Computed values

GGA-PBEsol predicts that YbCrO3 (Pnma) (remark: doubtful; 4f levels left out; 4f moments left out) has a max. atomic spin moment ms of 2.731 Bohr magnetons. In the lab, YbCrO3 (Pnma) shows an ordered moment of 2.8 μB (orthorhombic perovskite, for Cr, neutron diffraction).

r²SCAN predicts that SrV4O10 (P-1) has a max. atomic spin moment ms of 0.619 Bohr magnetons.